## an In dangling bond (backed by two As and two O) with Si in place of the In near the interface of Al2O3 on In-terminated InAs(001), 1.0 Å into the InAs from interface 1, the upper cation-terminated (001) face of InAs against Al2O3
r2SCAN meta-GGA results
remark: one site in one model; shallow levels aren't counted
lowest-energy charge state over the entire InAs bandgap: 1 e

## As_In near the interface of HfO2 on InAs(001) with In termination, 0.9 Å in from the HfO2-covered, cation-terminated bottom (001) surface of InAs, interface 2, site coordinated to 2 As and 2 O
HISS results
remark: one site in one model; shallow levels aren't counted
lowest-energy charge state over the entire InAs bandgap: 2 e